Simulation summary

Formula, System, Method, Remark, "Log10 of the forward rate per site in s⁻¹, ignoring the reverse reaction (400 °C)"
clean TiN(100) surface, "reaction [C6H5S]* + MoCl5 → Cl* + [C6H5S]MoCl4* at a full inhibitor layer of benzenethiol (bound by PhSH → C6H5S* + ½ H2; 2.8 per nm²), 1.78 nm² surface unit cell, gas-phase pressure of 10 Pa", transition-state theory on optB88-vdW//r2SCAN+rVV10, "not checked against measurements; from a constrained structure, not a true saddle; no saddle was found; with estimated vibrations", 4.1
clean Mo(110), "reaction [O]* + MoF6 → F* + [O]MoF5* at a full inhibitor layer of acetic acid (bound by AcOH → C2H3O* + O* + ½ H2; 3.9 per nm²), 1.54 nm² surface unit cell, gas-phase pressure of 10 Pa", transition-state theory on optB88-vdW//r2SCAN+rVV10, "not checked against measurements; the adsorbed precursor is ionized, so this holds only at about one per cell; with estimated vibrations", 4.1